Calculated properties

crystal; space group; system; functional; remark; result
β-Si3N4; P63/m; Os on Si's site, charge +2, spin 1, about Cs symmetry, nucleus: Si with 4 N at 1.70 to 1.79 Å, 3.17 Å from the atom with the most spin; DD-PBE0 on HSE06 geometries; "the ground state is unsure; the isotropic part lacks core polarization"; "isotropic ²⁹Si hyperfine parameter A_iso -2.07 MHz; anisotropic HF interaction constant b for ²⁹Si (defined by A∥ = a + 2b) -0.88 MHz"
Si diffusion along the Σ11 (332)[1-10] symmetric tilt grain boundary in bcc Mo; -; -; r2SCAN meta-GGA; this method missed its lab check; E_seg relative to the most stable bulk Mo site (negative = bound) -0.68 eV
hexagonal Ti; P63/mmc; freestanding nanowire (growth direction [2-1-10], diameter 0.87 nm), 10 atoms per repeat, 300 K, current along the wire; PBEsol on rescaled r²SCAN geometries; "not checked against measurements; functionals differ widely on its moments"; "ballistic Landauer conductance 6.87 G₀; ballistic Landauer conductance per cross-sectional area G/A 0.924 ×10¹⁵ S/m²; ballistic G/A as a fraction of the bulk value 1.42; fraction of bulk conductivity at the same constant scattering time 1.01; relative contribution of the higher-conductance spin channel to the ballistic conductance 50 %"
adsorbate-free Ge(100) with buckled Ge-Ge dimers in a p(2×2) arrangement; -; "C atom (in C9H24HfN3; bonded to 3 H and N; one of 3 alike) of the adsorbed product of the step Hf(NEtMe)4 → Hf(NEtMe)3* + NEtMe*, coverage 0.78 per nm²"; PBEsol ΔSCF on r²SCAN+rVV10 geometries; "not checked against measurements; the product may have lower forms"; C 1s core-level shift (CLS) vs. C bonded to 3 H and N in gas-phase TEMAH, averaged over 4 such atoms -0.34 eV
hydroxylated m-ZrO2(-111) at a bridging OH coverage of 4.5 nm⁻²; -; "surface O atom (bonded to H and Zr, and to Si of the adsorbate; 0.1 Å above the adsorbate-free surface's top heavy atom) beside intact adsorbed SiH2I2, coverage 0.75 per nm²"; r²SCAN ΔSCF on r²SCAN+rVV10 geometries; "its lab check passed, but had no case like this; at best metastable, as a reacted form is lower; a bond of the surface opens"; "BE(O 1s) relative to E_vac of the surface prior to adsorption (single-line experimental calibration) 536.85 eV; O 1s binding energy shift relative to the substrate peak 2.19 eV; O 1s initial-state shift vs. the substrate line 1.06 eV; core-hole screening contribution to the O 1s BE shift relative to the substrate signal 1.13 eV"
a-HfO2; -; reaction Hf-O + H2S → Hf-SH + H-O of one molecule with one Hf-O bond, lowest found in a search over such bonds; PBE0-D3(BJ) on r²SCAN+rVV10 geometries; "the same calculation in r2SCAN+rVV10 missed its lab check on reaction energies; a learned potential made the glass; the search is unsure in glasses with a metal; the attacked bond doesn't fully break"; overall reaction energy from the free gas molecule and guest-free glass to the product (negative if downhill) -0.13 eV
clean NiO(100); -; reaction NiCl2(TMEDA)* + 2 H* (on O) → Ni vacancy holding 2 H + NiCl2(TMEDA)(g) (TMEDA = tetramethylethylenediamine) at a top Ni atom (originally bonded to 5 O), 1.38 nm² cell; rev-vdW-DF2//r²SCAN+rVV10; "not checked against measurements; its electronic state is in doubt"; desorption energy of the etching product 2.16 eV
single Cd atom on freestanding h-BN monolayer with a 21.8° tilt grain boundary of pentagon-heptagon (5-7) pairs containing N-N bonds; -; where it lands from above, in a periodic sheet of 96 atoms; HSE06+rVV10 on r²SCAN+rVV10 geometries; the cell has a second, opposite boundary; "highest occupied eigenvalue aligned to the electrostatic vacuum potential on the atom's side -5.92 eV; E_LUMO − E_vac (atom side) -1.84 eV"
hexagonal MoP; P-6m2; vacancy-assisted Mn migration, on P's site, paired with a vacancy of P; RPBE on r²SCAN geometries; "the same calculation in r2SCAN missed its lab check; an upper bound"; activation energy of diffusion at a fixed vacancy concentration 1.69 eV
bare La2O3(0001) in its hexagonal polymorph; -; ordered monolayer of the thiol C12H26S (R-SH → RS* + H*, R = dodecyl, H* on a surface anion), 4.99 molecules per nm², 2 per cell; rev-vdW-DF2; "this kind of calculation missed its lab check; includes a rearrangement of the surface"; monolayer thickness d between the uppermost atoms of the uncoated substrate and of the molecules, neglecting H 16.2 angstrom
amorphous SiO2 with 4.1 OH per nm²; -; band of the O-H stretch of hydrogen-bonded OH bonded to Mo and Si (one mode per cell) at the reacting site before the step O-H* + O-MoOCl3* → (O)2MoOCl2* + HCl (earlier: MoOCl4 binds at O-H and loses Cl as HCl), 1.5 nm² cell; r²SCAN+rVV10; "not checked against measurements; one small patch, and a learned potential made the glass"; per-cell infrared absorption intensity for light polarized normal to the surface 110 km/mol
amorphous gallium-zinc oxide (1:1 Ga:Zn); -; "O atom (bonded to 2 Ga and 1 Zn; 2.77 Å from the defect) at an O vacancy holding two H (charge 0; as two H on metals; the missing O was bonded to 2 Ga and 1 Zn; nearest metals Ga at 1.8 Å, Zn at 2.0 Å, Zn at 3.0 Å, Zn at 3.1 Å and Ga at 3.2 Å)"; HSE06 on r²SCAN geometries; "such values missed their lab check; a learned potential made the glass; includes a lasting rearrangement of the glass"; C_Q(¹⁷O) 5.05 MHz